Simulation summary

[DFT (r2SCAN)] LaAsTe (Pnma, #62): density = 6.54 g/cm³, energy above competing phases = -45 meV/atom, cohesive energy = 4.53 eV/atom
[r²SCAN+rVV10] HgBi2 (P-3m1): density = 10.64 g/cm³, energy above competing phases = 59 meV/atom, cohesive energy = 1.86 eV/atom, states at Fermi level = 0.28 per eV per atom
[DFT (r2SCAN)] magnesiochromite (MgCr2O4): density = 4.42 g/cm³, energy above competing phases = -48 meV/atom, cohesive energy = 5.50 eV/atom [experiment: density 4.41 g/cm³ (spinel, X-ray density)]
[DFT (r2SCAN)] Gd3ScTa12O36 (Cm, #8): density = 8.43 g/cm³, energy above competing phases = 17 meV/atom, cohesive energy = 7.39 eV/atom
[DFT (r2SCAN)] Mg2Sn2As3P (C2, #5): density = 4.17 g/cm³, energy above competing phases = 2 meV/atom, cohesive energy = 3.16 eV/atom
[DFT (r2SCAN)] La8Ir24AuGa15 (Cmm2, #35): density = 13.58 g/cm³, energy above competing phases = 20 meV/atom, cohesive energy = 5.89 eV/atom, states at Fermi level = 0.60 per eV per atom
[r²SCAN+rVV10] KSbSe2 (P-1, #2): density = 4.38 g/cm³, energy above competing phases = -19 meV/atom, cohesive energy = 3.09 eV/atom
[r²SCAN+rVV10] Ag2CO3 (P21/m): density = 6.32 g/cm³, energy above competing phases = -85 meV/atom, cohesive energy = 4.64 eV/atom [experiment: density 6.08 g/cm³ (298 K)]
[DFT (r2SCAN)] HgZn3O4 (Pmn21, #31): density = 7.33 g/cm³, energy above competing phases = 54 meV/atom, cohesive energy = 3.30 eV/atom
[DFT (r2SCAN)] HfTaSi (I4/mmm): density = 12.11 g/cm³, energy above competing phases = 41 meV/atom, cohesive energy = 7.03 eV/atom, states at Fermi level = 0.38 per eV per atom
[DFT-PBEsol] BaZnBe2O4 (P-62c, #190): density = 4.95 g/cm³, energy above competing phases = 32 meV/atom
[DFT (r2SCAN)] Ag4SiO4 (P42/n, #86): density = 6.65 g/cm³, energy above competing phases = -9 meV/atom, cohesive energy = 4.17 eV/atom
[DFT (r2SCAN)] MgFe47Ge16 (I4/mmm): density = 7.98 g/cm³, energy above competing phases = 20 meV/atom, cohesive energy = 4.48 eV/atom, states at Fermi level = 0.40 per eV per atom
[r²SCAN+rVV10] chalcopyrite CuInSe2 (I-42d): density = 5.77 g/cm³, energy above competing phases = -33 meV/atom, cohesive energy = 3.58 eV/atom [experiment: density 5.75 g/cm³, cohesive energy 3.239 eV per atom (mass spectrometry)]
[DFT (r2SCAN)] Pd2CuH2 (I4/mmm, #139): density = 9.66 g/cm³, energy above competing phases = 37 meV/atom, cohesive energy = 3.42 eV/atom, states at Fermi level = 0.17 per eV per atom
[DFT (r2SCAN)] CuCdAlTe3 (Cm, #8): density = 5.44 g/cm³, energy above competing phases = 17 meV/atom, cohesive energy = 3.02 eV/atom
[DFT (r2SCAN)] LaSbS3 (Pnma, #62): density = 4.99 g/cm³, energy above competing phases = 41 meV/atom, cohesive energy = 4.44 eV/atom
[hybrid DFT (HSE06)] HoAlO3 perovskite: density = 7.94 g/cm³, energy above competing phases = 4 meV/atom
[r²SCAN+rVV10] La5SnSe4 (I4/m, #87): density = 6.32 g/cm³, energy above competing phases = 2 meV/atom, cohesive energy = 5.56 eV/atom, states at Fermi level = 0.47 per eV per atom
[r²SCAN+rVV10] Ge2Se3 (P21/c, #14): density = 4.58 g/cm³, cohesive energy = 3.48 eV/atom
[r²SCAN+U] LaY15Mo16O48 (Cm): density = 6.30 g/cm³, energy above competing phases = 2 meV/atom
[DFT (r2SCAN)] Mg3Ir2O9 (R-3c, #167): density = 5.97 g/cm³, energy above competing phases = 551 meV/atom, cohesive energy = 4.38 eV/atom
[hybrid DFT (HSE06)] MgZn4Fe4Rh3O16 (C2/m): density = 5.93 g/cm³, energy above competing phases = 19 meV/atom
[DFT (r2SCAN)] Pt3P2S8 (P-3m1, #164): density = 4.57 g/cm³, energy above competing phases = 24 meV/atom, cohesive energy = 4.04 eV/atom
[DFT (r2SCAN)] LaMgRh (Pnma, #62): density = 6.52 g/cm³, energy above competing phases = -32 meV/atom, cohesive energy = 4.31 eV/atom, states at Fermi level = 0.50 per eV per atom
[r²SCAN+rVV10] SrAu5In (I-4m2): density = 13.83 g/cm³, energy above competing phases = -19 meV/atom, cohesive energy = 3.85 eV/atom, states at Fermi level = 0.26 per eV per atom
[r²SCAN+rVV10] Hg3BeSe4 (P-43m, #215): density = 7.55 g/cm³, energy above competing phases = 53 meV/atom, cohesive energy = 2.47 eV/atom
[r²SCAN+U+rVV10] tetragonal MoO2: density = 6.17 g/cm³, energy above competing phases = -99 meV/atom, states at Fermi level = 0.10 per eV per atom [experiment: MoO2 (rutile-type): density 6.47 g/cm³]
[r²SCAN+U+rVV10] Mg3NiO4 (Pm-3m, #221): density = 4.41 g/cm³, energy above competing phases = -5 meV/atom
[DFT (LDA)] AlB2-type TaB2: density = 12.67 g/cm³, energy above competing phases = 29 meV/atom, states at Fermi level = 0.31 per eV per atom [experiment: density 12.6 g/cm³ (AlB2 type, X-ray)]
[DFT (r2SCAN)] Ni2Ir (Immm, #71): density = 14.28 g/cm³, energy above competing phases = 33 meV/atom, cohesive energy = 5.46 eV/atom, states at Fermi level = 0.84 per eV per atom
[DFT (r2SCAN)] Sc2RuRh (Fm-3m, #225): density = 7.46 g/cm³, energy above competing phases = -4 meV/atom, cohesive energy = 5.80 eV/atom, states at Fermi level = 0.47 per eV per atom